BaBiF6 (R-3m, No. 166) by r2SCAN -> calculated least direct gap 0.67 eV, calculated band gap with spin-orbit coupling 0.35 eV
AgF6K2Rh (Fm-3m, No. 225) by r2SCAN -> calculated least direct gap 2.07 eV
IrKNa2O4 (I-4, No. 82) by HSE06 -> calculated least direct gap 1.47 eV
CuO4Se (C2/c, No. 15) by HSE06 -> calculated least direct gap 4.50 eV
K2O2Pd (Immm, No. 71) by GW (G0W0@r2SCAN) -> calculated least direct gap 3.90 eV, quasiparticle weight at valence top 0.74, quasiparticle weight at conduction bottom 0.76, calculated band gap with spin-orbit coupling 3.68 eV, calculated least direct gap with spin-orbit coupling 3.90 eV
C14H21NO2S (P1) by HSE06 -> calculated least direct gap 4.99 eV, calculated band gap with spin-orbit coupling 4.99 eV
K2SiSeS2 (C2/m) by HSE06 -> calculated least direct gap 3.58 eV, calculated band gap with spin-orbit coupling 3.53 eV
Ba2LuO6Pa (Fm-3m, No. 225) by HSE06 -> calculated least direct gap 5.40 eV, calculated band gap with spin-orbit coupling 5.15 eV, calculated least direct gap with spin-orbit coupling 5.18 eV
RuBr2Cl2 (Cmmm) by r2SCAN+rVV10 -> calculated least direct gap 0.76 eV
FNa2NbO3 (P4/nmm, No. 129) by HSE06 -> calculated least direct gap 4.10 eV, calculated band gap with spin-orbit coupling 3.23 eV
B2F8Mg (C2/m, No. 12) by HSE06 -> calculated least direct gap 10.94 eV, calculated band gap with spin-orbit coupling 10.82 eV
2H-MoS2 (P63/mmc, No. 194) by GW (G0W0@r2SCAN) -> calculated least direct gap 2.09 eV, quasiparticle weight at valence top 0.75, quasiparticle weight at conduction bottom 0.74, calculated band gap with spin-orbit coupling 1.41 eV, calculated least direct gap with spin-orbit coupling 2.01 eV